Simulation summary

compound & symmetry & case & theory & remark & result \\
\hline
ordered In0.25Al0.75As & P3m1, trigonal & - & PET-OMAD-S (machine-learned potential) & - & lowest optical-branch frequency at the BZ center (negative for an imaginary mode) 41.04 1/cm \\
AgAuTlBiCl6 & R3, rhombohedral & - & SG4 & doubtful: it includes the strain energy of another functional's geometry & formation energy from the elements -0.59 eV atom⁻¹ \\
Zn2SnSe4 & P-42m, tetragonal & - & OFR2 & - & formation energy from the elements -0.57 eV atom⁻¹ \\
YFe2Ga2C & P4/mmm, tetragonal & (001)-plane biaxial strain: -3% & LDA & - & theoretical band gap 0.00 eV \\
GaB2P3 & P3m1, trigonal & - & PBEsol & - & formation energy from the elements -0.20 eV atom⁻¹ \\
IrRu7 & Fm-3m, cubic & - & PBEsol & - & bulk elastic modulus 350 GPa \\
TiIrRuGe & I-4m2, tetragonal & - & PBEsol+DMFT & - & maximum dynamically screened moment of a d shell in the paramagnetic state 0.070 Bohr magnetons; largest unscreened (instantaneous) d-shell local moment 1.504 Bohr magnetons; quasiparticle mass enhancement 1.103 \\
CoPt3Si8 & Pm-3m, cubic & - & HSE06 & - & bulk elastic modulus 180 GPa \\
BaZrAs2 & P63/mmc, hexagonal & - & optB88-vdW & - & lowest optical-branch frequency at the BZ center (negative for an imaginary mode) 57.92 1/cm \\
Nb4V3WAl4 & P2/m, monoclinic & - & MACE-MPA-0 (machine-learned potential) & - & average volume per atom 16.1 Å3/atom \\
ordered In0.75Ga0.25P0.5Sb0.5 & C2/m, monoclinic & - & r2SCAN & - & average volume per atom 23.4 Å3/atom \\
ordered Mg0.5Cd0.5MoN2 & P-3m1, trigonal & - & PET-OMat-S (machine-learned potential) & - & average volume per atom 10.7 Å3/atom \\